DFT results

At the r2SCAN+rVV10 level, NiTiTe2 [Cmce] shows a DOS at E_F with SOC of 0.26 per eV per atom.